First-principles data

compound  space group  system  functional  remark  result  expt.
ZrTi₂Si₂  P4/mbm, tetragonal  -3% uniaxial strain along [001], other dimensions held  DFT (PBEsol)  -  electronic density of states near the Fermi level (within about 0.2 eV) 0.727 states/eV per atom; energy relative to the unstrained structure 9.834 meV/atom; uniaxial normal stress (compression negative) -6.841 GPa  -
CuGeAsSe  R3m, rhombohedral  -  DFT (PBEsol)  -  electronic density of states near the Fermi level (within about 0.2 eV) 0.167 states/eV per atom; average Fermi velocity 4.343 10⁵ m/s  -
Zr₆AlCrO₂  Amm2, orthorhombic  at 4 GPa  DFT (PBEsol)  -  electronic density of states near the Fermi level (within about 0.2 eV) 0.714 states/eV per atom  -
Mo₄CuPt₂Ni  Amm2, orthorhombic  -  TM  -  electronic density of states near the Fermi level (within about 0.2 eV) 1.008 states/eV per atom  -
NbV₅C₄  P4/m, tetragonal  -  hybrid DFT (HSE06)  -  electronic density of states near the Fermi level (within about 0.2 eV) 0.346 states/eV per atom  -
InAl₄N₂As₃  R3m, rhombohedral  -  hybrid DFT (HSE06)  -  electronic density of states near the Fermi level (within about 0.2 eV) 0.059 states/eV per atom  -
Sn4CGe3  P3m1  +3.6% shear strain between [0001] and [1-100]  hybrid DFT (HSE06)  -  electronic density of states near the Fermi level (within about 0.2 eV) 0.096 states/eV per atom; energy relative to the unstrained structure 3.297 meV/atom; shear stress 1.159 GPa  -
Sr₆Pt₂Au  P3̄1m, trigonal  -1.2% biaxial strain in the (0001) plane  DFT (PBEsol)  doubtful: the k-mesh, or the interpolation on it, may be too coarse  electronic density of states near the Fermi level (within about 0.2 eV) 0.496 states/eV per atom  -
RhCo₄Ga₅  P4/mmm, tetragonal  -0.5% uniaxial strain along [001]  DFT (PBEsol)  -  electronic density of states near the Fermi level (within about 0.2 eV) 0.511 states/eV per atom; spin polarization P close to the Fermi level 21.79 %; maximum local spin moment 0.209 μB; energy relative to the unstrained structure 0.099 meV/atom; uniaxial normal stress (compression negative) -0.833 GPa  -
Cr4FeIr4  Imm2  -  LDA (VWN)  doubtful: the average over energy may be far from the value at the Fermi level itself, and can even change the other way  electronic density of states near the Fermi level (within about 0.2 eV) 1.220 states/eV per atom  -
Au2GeSe3  Imm2  -  DFT (r2SCAN)  -  electronic density of states near the Fermi level (within about 0.2 eV) 0.261 states/eV per atom  -
SrRuO3  I4/mcm  -  vdW-DF-C09  -  electronic density of states near the Fermi level (within about 0.2 eV) 0.592 states/eV per atom; spin polarization P close to the Fermi level -15.61 %; maximum local spin moment 1.006 μB  SrRuO3 (perovskite, Pnma): ordered moment 1.4 μB (for Ru, neutron diffraction)
Y2TaCo2  Immm  -3% biaxial strain in the (001) plane  DFT (r2SCAN)  -  electronic density of states near the Fermi level (within about 0.2 eV) 0.868 states/eV per atom; energy relative to the unstrained structure 25.60 meV/atom; mean in-plane stress σ_∥ (positive = tensile) -7.494 GPa  -
Co₃Pd₅  P4/mmm, tetragonal  -  hybrid DFT (HSE06)  -  electronic density of states near the Fermi level (within about 0.2 eV) 0.367 states/eV per atom; spin polarization P close to the Fermi level -46.68 %; maximum local spin moment 2.439 μB  -
Ta₂Ru₄NiPt  P4/mmm, tetragonal  -  AM05  -  electronic density of states near the Fermi level (within about 0.2 eV) 0.863 states/eV per atom  -
MnPd₂In  Fm3̄m, cubic  -  PBEsol+SOC  -  electronic density of states near the Fermi level (within about 0.2 eV) 0.472 states/eV per atom; maximum local spin moment 3.863 μB; maximum magnitude of the site-projected orbital moment 0.012 μB  ordered moment 4.3 μB (cubic, for Mn, 4.2 K)